Simulation summary

TiMnFe$_2$Ir$_2$Al$_2$ (P$\bar{4}$m2), Ni-on-Fe substitution ($\mathrm{Ni_{Fe}}$), on 1 of 8 sublattice sites | DFT (r2SCAN) (remark: doubtful) | density of states within about 0.4 eV of the Fermi level 0.518 states/eV per atom | spin polarisation near the Fermi level -11.49 % | net spin moment of the cell 22.09 μB | largest spin moment on one atom 3.539 μB
MoVS$_2$Se$_2$ (Pm), neutral missing Se atom ($\mathrm{Va_{Se}}$) (site 3 of 4), supercell size: 24 atoms | rVV10 | density of states within about 0.4 eV of the Fermi level 0.266 states/eV per atom | net spin moment of the cell 0.000 μB | largest spin moment on one atom 0.000 μB
V$_6$Ge$_2$P (P31m) | MS0 | density of states within about 0.4 eV of the Fermi level 0.839 states/eV per atom
ScAlInTe$_4$ (Imma) | DFT (PBEsol) | density of states within about 0.4 eV of the Fermi level 0.367 states/eV per atom | energy of mixing from ScIn2Te4 and ScAl2Te4 in the Imma structure 8.244 meV/atom